At the DFT (PBEsol) level, AlInO3 (C2/m) (remark: doubtful: the cell and its end members may not have kept one structure) shows a mixing enthalpy with respect to C2/m In2O3 and C2/m Al2O3 of -1.875 meV per atom.